| Compound | Space group | System | Functional | Remark | Result |
|---|---|---|---|---|---|
| AsMoP | Cmc2₁ | - | PET-MAD-S 1.6 (machine-learned potential) | without LO-TO splitting | ω_max(Γ) 382 cm⁻¹ |
| Pt₂S₂Se₄Zr | C2/m | - | r2SCANh | - | computed band-gap energy 1.24 eV |
| BeBrCl₂Cs | Cc | +2.4% [100] uniaxial strain | HSE06 | - | computed band-gap energy 6.34 eV |
| Ge₂La₂Se | R-3m | pressure: 2 GPa | r²SCAN | - | lowest optical-branch frequency at the BZ center (negative for an imaginary mode) 93.50 cm⁻¹ |
| AgZr2Al | P4/mmm | - | LDA | - | lowest optical-branch frequency at the BZ center (negative for an imaginary mode) 116.9 cm⁻¹ |
| NbZr3Ga2 | Fmm2 | - | r²SCAN | - | crystallographic density Dx 7.220 g cm⁻³; ⟨dNN⟩ 2.774 Å; length of lattice vector a 5.348 Å; unit-cell parameter b 9.264 Å; cell parameter along the c axis 9.397 Å; mean distance d_avg of the 15 nearest atoms from the Nb site 3.212 Å |
| Ta5Sn | Cmmm | - | r2SCAN+D3(BJ) | - | mean density of states in a window of roughly ±0.2 eV centred on EF 0.619 states/eV per atom |
| CdLiRbSe₂ | I-4m2 | constrained to the RbLiCdS₂ lattice | DD-PBE0 | - | computed band-gap energy 2.82 eV |
| B2 PdCu | Pm-3m | - | r²SCAN | - | mean density of states in a window of roughly ±0.2 eV centred on EF 0.850 states/eV per atom; average electron speed at the Fermi level 3.345 10⁵ m/s |
| CGe₃O₈ | C2 | - | PBEsol | - | lowest optical-branch frequency at the BZ center (negative for an imaginary mode) 52.66 cm⁻¹; mean electronic dielectric constant ε∞ 2.681; direction-averaged n(0) 1.637 |
| Cs2CaI4 | I4/mmm | +1.6% biaxial strain in the (001) plane, other dimensions held | PBEsol | - | mean electronic dielectric constant ε∞ 3.176; direction-averaged n(0) 1.782; birefringence Δn (ne − no) -0.009 |
| Ag₄Cl₅Na | I4/mmm | +1.5% [001] uniaxial strain | PBEsol | without LO-TO splitting | ω_max(Γ) 210 cm⁻¹ |
| La2RhAu | Amm2 | - | BEEF-vdW | - | computed band-gap energy 0.00 eV |
| Pb₅SnTe₆ | C2/m | - | r²SCAN | - | directional harmonic mean hole mass ⟨1/mh*⟩⁻¹ 0.115 m_0 |
| AuCu₃Ni₂ | P4/mmm | - | PBEsol | without LO-TO splitting | ω_max(Γ) 266 cm⁻¹ |
| ordered Ba₀.₅Sr₁.₅CoPdN | Fmmm | - | PBEsol | - | lowest optical-branch frequency at the BZ center (negative for an imaginary mode) -34.14 cm⁻¹ |